Calculated properties

## α-Al2O3 (R-3c), interstitial Co, charge 0, spin 1/2, about C1 symmetry, nucleus: Al with 5 O at 1.81 to 2.22 Å and 1 Co at 2.07 Å, 2.07 Å from the atom with the most spin
HSE results
remark: this charge is never the stable one; the isotropic part lacks core polarization
smallest-magnitude principal value of the ²⁷Al hyperfine tensor: -364 MHz
²⁷Al principal hyperfine constant A_ii (middle in magnitude): -364 MHz
²⁷Al principal hyperfine constant A_ii (largest in magnitude): -391 MHz

## AlN, Cr-on-Al substitution (Cr(Al)), charge +2, spin 1/2, about Cs symmetry, nucleus: Al with 4 N at 1.87 to 1.97 Å, 3.16 Å from the atom with the most spin, mean of 2 alike
HSE results
remark: the isotropic part lacks core polarization
smallest-magnitude principal value of the ²⁷Al hyperfine tensor: 11.0 MHz
²⁷Al principal hyperfine constant A_ii (middle in magnitude): 11.5 MHz
²⁷Al principal hyperfine constant A_ii (largest in magnitude): 15.5 MHz